{"compound": "adsorbate-free Cu (111) facet", "system": "surface Cu atom (bonded to 9 Cu, and to O of the adsorbate; 0.1 Å above the adsorbate-free surface's top heavy atom; one of 2 alike) beside intact adsorbed Ti(OMe)4, at a coverage of 1.14/nm²", "method": "PBEsol ΔSCF on r²SCAN+rVV10 geometries", "remark": "its lab check passed, but had no case like this", "core-level Cu 2p3/2 binding energy (from the Fermi level, calibrated to one measured line) [eV]": 932.53, "core-level Cu 2p3/2 binding-energy shift (relative to the substrate's own line) [eV]": -0.28}
{"compound": "bare Cu2O (111) substrate", "system": "surface Cu atom (bonded to 2 O; 0.7 Å below the adsorbate-free surface's top heavy atom) beside reacted SiHMe3 (split into C3H9Si (on O) and OH (with O from the slab, with no bond to the surface)), at a coverage of 0.81/nm²", "method": "HSE06 ΔSCF on r²SCAN+rVV10 geometries", "remark": "its lab check passed, but had no case like this; another termination may be more stable; the surface is metastable, as it has a lower form; includes a rearrangement of the slab; its calibration, in a metal, may not carry over; other products may be lower; less sure for a transition metal in a compound", "core-level Cu 2p3/2 binding energy (from the vacuum level of the adsorbate-free surface, calibrated to one measured line) [eV]": 937.83}